{"compound": "Ra4As3PH4", "space_group": "R3m, #160", "method": "PBEsol+SOC", "remark": "doubtful: it includes the strain energy of another functional's geometry", "formation energy referenced to the R3m phases of RaAsH and RaPH [meV/atom]": 1.859}
{"compound": "IrSi", "space_group": "P4/nmm, #129", "method": "DFT-LDA", "average DOS within approximately ±0.2 eV of the Fermi level [states/eV per atom]": 0.612, "⟨vF⟩ [10⁵ m/s]": 4.975}